- ordered BeMg0.5Zn2.5S4 (Amm2, No. 38): SOGGA11 average volume per atom 18.9 A^3/atom